gaseous Pd(OAc)2 (name: bis(acetato)palladium) was studied in PBE0-D3(BJ)//ωB97X-D3(BJ) (remark: not checked against measurements), where its vertical ionization energy equals 9.31 eV, its adiabatic ionization energy equals 9.20 eV, its vertical electron affinity EA_v equals 0.79 eV, its electron affinity (adiabatic) equals 1.97 eV and its VDE (anion) equals 3.16 eV. the reaction Mo(acac)* + O* → Mo(CH3C(O)CC(CH3)O)* + OH* on Mo(110) (acac: acetylacetonate) was studied in rev-vdW-DF2 (remark: the barrier may be far too high, as the path may not begin at the reactant's lowest pose), where its d<sub>TS</sub>(C-H), breaking bond equals 1.62 Å, its hydrogen-oxygen distance in the activated complex (bond being formed) equals 1.15 Å, its transition-state imaginary-mode wavenumber with immobile slab atoms, sign dropped equals 1026 cm⁻¹, its net Bader charge on the adsorbate in the activated complex equals -2.11 e and its zero-point energy correction to the forward activation energy equals -0.15 eV. The reaction Al(CH3)3(g) → Al(CH3)2* + CH3* (dissociative adsorption; Al(CH3)2 goes to the P atom and CH3 to the Ga atom) at two bonded surface atoms (bare Ga and bare P) on clean GaP(110) surface (in-plane supercell area of 1.25 nm²) was studied in HSE06-D3(BJ)//r2SCAN+rVV10 (remark: r2SCAN+rVV10 missed its lab check on barriers), where its E(TS) − E(adsorbed reactants) equals 0.06 eV, its E<sub>TS</sub> relative to the separated reactants equals -1.42 eV, its reverse barrier equals 0.31 eV and its overall activation energy (maximum energy increase from any state to any later state) equals 0.06 eV. The band of the scissor of SiH2 bonded to Cl and Ge (one mode per cell) at the reacting site after the step SiH2Cl2(g) → SiH2Cl* + Cl* (at two bonded surface atoms (bare Ge and bare Ge)) on H-terminated Si(110) (apart from the reaction site) (in-plane cell area of 1.3 nm²) was studied in GGA-PBEsol (remark: not checked against measurements; the product may have lower forms; rough, from few k-points), where its integrated IR absorption intensity per cell, summed over both in-plane polarisations equals 190 km/mol.